Simulation summary

[PET-MAD-S 1.6 (machine-learned potential)] AlCu₂BS₄ in I4̄: V/N = 16 Å3/atom
[HISS] CsCl-type TlLi, (110) facet, 7.2 Å film: N(E) within ~0.2 eV of E_F = 0.384 states/eV per atom
[MS0] Mo5S3Se7 in Cm, sheet, 1 layer (remark: doubtful): CBM depth below vacuum = 4.1 eV
[DFT (r2SCAN)] Mg3Al2Cd16Te21 in Cm, close pair: lattice constant a = 7.951 Å, lattice parameter b = 13.78 Å, c = 26.79 Å, minimum Al–Al separation = 5.146 Å
[DFT (r2SCAN)] Ti2MnIr2NiAl2 in P-4m2: lattice constant a = 4.210 Å, c = 6.033 Å
[hybrid DFT (HSE06)] SnNi₆Te₂ in I4mm, (100) facet, 5.6 Å film: calculated band-gap energy = 0.0 eV
[DFT (r2SCAN)] Ni₄K₂Te₃Se in Amm2: mean bond length at the Se site for 4-fold coordination = 2.366 Å
[hybrid DFT (HSE06)] ordered Hf₁.₅Ti₀.₅Pd in P4mm, (110) facet, 6.8 Å film: calculated band-gap energy = 0.0 eV